Computed values

GeNi3Si2 [Pmm2, orthorhombic], (001) plane strained biaxially by +2% by revTPSS -> density of states within about 0.4 eV of the Fermi level 0.309 states/eV per atom
N6Ta5W [Pmm2, orthorhombic] by r2SCAN -> density of states within about 0.4 eV of the Fermi level 0.186 states/eV per atom
WMo2ReSe8 [P-6m2], +2% biaxial strain in the (0001) plane by PBE+D3(BJ) (remark: doubtful: the average over energy may be far from the value at the Fermi level itself, and can even change the other way) -> density of states within about 0.4 eV of the Fermi level 0.265 states/eV per atom
tetragonal pentatantalum trisilicide, (001) plane strained biaxially by +0.8% by PBEsol -> density of states within about 0.4 eV of the Fermi level 0.368 states/eV per atom, energy relative to the unstrained cell 2.675 meV/atom, mean in-plane stress, positive in tension 3.422 GPa
Zr10SiAsSb6 [P-31m], +2% uniaxial strain along [0001], other dimensions held by PBE -> density of states within about 0.4 eV of the Fermi level 0.500 states/eV per atom
HfTi7Si8 [Pm] by PBEsol -> density of states within about 0.4 eV of the Fermi level 0.388 states/eV per atom
ordered Sn0.75Si0.75Ge0.5C [P3m1, trigonal], uniaxial [1-100] strain of +1% by PBEsol -> density of states within about 0.4 eV of the Fermi level 0.157 states/eV per atom
B2NP [P3m1], at 4 GPa by r2SCAN+D3(BJ) -> density of states within about 0.4 eV of the Fermi level 0.213 states/eV per atom